Computed values

Task: estimate the HSE result for Cl8Fe2NaRb in C2/m, #12.
Answer: sizes of the largest moments within atomic spheres (Fe) 3.94 μB and sizes of the largest moments within atomic spheres (Cl) 0.15 μB

Q: What does HSE give for Br6NiPu in C2/m, #12?
A: The sizes of the largest moments within atomic spheres (Pu) is 4.14 μB and the sizes of the largest moments within atomic spheres (Ni) is 1.65 μB.

Task: estimate the HSE result for Ba2CrO6U in Fm-3m, #225.
Answer: sizes of the largest moments within atomic spheres (Cr) 2.47 μB and sizes of the largest moments within atomic spheres (U) 0.87 μB

Q: What does HSE give for Br8Cu2NaU in P-1, #2?
A: The sizes of the largest moments within atomic spheres (U) is 1.93 μB and the sizes of the largest moments within atomic spheres (Cu) is 0.35 μB.

Task: estimate the HSE result for AuBr8CsFe2 in C2/m, #12.
Answer: sizes of the largest moments within atomic spheres (Fe) 3.90 μB and sizes of the largest moments within atomic spheres (Br) 0.14 μB

Task: estimate the HSE result for AgINi2O6 in R3, #146.
Answer: sizes of the largest moments within atomic spheres (Ni) 1.72 μB

Q: What does HSE give for Co2OF3 in C2/m?
A: The sizes of the largest moments within atomic spheres (Co) is 2.99 μB and the sizes of the largest moments within atomic spheres (O) is 0.34 μB.

Task: estimate the HSE result for CuBr2 in C2/m.
Answer: sizes of the largest moments within atomic spheres (Cu) 0.55 μB and sizes of the largest moments within atomic spheres (Br) 0.17 μB

Q: What does HSE give for MgTi2O4 in I41/a?
A: The sizes of the largest moments within atomic spheres (Ti) is 0.67 μB.

Task: estimate the HSE result for La3UZr2N6 in C2/m.
Answer: sizes of the largest moments within atomic spheres (U) 0.92 μB

Q: What does HSE give for B5CeO10Zn in P21/c, #14?
A: The sizes of the largest moments within atomic spheres (Ce) is 0.94 μB.

Task: estimate the HSE result for C18H22CuN4O8S2 in P-1, #2.
Answer: sizes of the largest moments within atomic spheres (Cu) 0.68 μB

Q: What does HSE give for RbFe2F6 in Pnma?
A: The sizes of the largest moments within atomic spheres (Fe) is 4.10 μB and the sizes of the largest moments within atomic spheres (F) is 0.12 μB.

Q: What does HSE give for Cs3I8Mn2 in R-3m, #166?
A: The sizes of the largest moments within atomic spheres (Mn) is 4.40 μB.

Task: estimate the HSE result for BiMnO3 in P21/c, #14.
Answer: sizes of the largest moments within atomic spheres (Mn) 3.41 μB
Experimentally, BiMnO3 (monoclinic perovskite, C2) has an ordered moment of 3.2 μB (for Mn, 20 K, neutron powder diffraction).

Q: What does HSE give for RbCoRuF6 in P-1?
A: The sizes of the largest moments within atomic spheres (Co) is 2.63 μB and the sizes of the largest moments within atomic spheres (Ru) is 0.65 μB.